Computed values

HSE predicts that Tc on Hf's site in baddeleyite-type HfO2 (charge +1, spin 1, about C1 symmetry, nucleus: Tc with 7 O at 1.93 to 2.15 Å, part of the defect and with the most spin) (remark: transition-metal guests' couplings missed their lab check; the orbital term is left out, and may be large) has a ⁹⁹Tc hyperfine A-tensor eigenvalue with the smallest absolute value of -256 MHz, an intermediate-magnitude principal value of the ⁹⁹Tc hyperfine tensor of -337 MHz, a ⁹⁹Tc HFC tensor principal component (largest in magnitude) of -410 MHz and a core-polarization contribution to the ⁹⁹Tc isotropic hyperfine coupling of -83.1 MHz.

HSE predicts that the point defect Tc_Al in wurtzite aluminum nitride (No. 186) (charge +2, spin 1, about C3v symmetry, nucleus: Tc with 4 N at 1.89 to 1.94 Å, part of the defect and with the most spin) (remark: transition-metal guests' couplings missed their lab check; the orbital term is left out, and may be large) has a ⁹⁹Tc hyperfine A-tensor eigenvalue with the smallest absolute value of -219 MHz, an intermediate-magnitude principal value of the ⁹⁹Tc hyperfine tensor of -296 MHz, a ⁹⁹Tc HFC tensor principal component (largest in magnitude) of -296 MHz and a core-polarization contribution to the ⁹⁹Tc isotropic hyperfine coupling of -73.0 MHz.